Simulation summary

When triclinic F6 Ge1 Rh1 (space group P1̄) is calculated with DFT-r2SCAN, the net magnetic moment is 0.12 μB/atom.
When tetragonal Co4 Pt5 (space group I4/mmm) is calculated with DFT-r2SCAN, the shear modulus is 88.6 GPa, the Young's modulus is 235 GPa, the Poisson ratio is 0.32, the density is 16.4 g/cm³, the hydrostatic bulk modulus is 223 GPa and the universal anisotropy index is 0.96.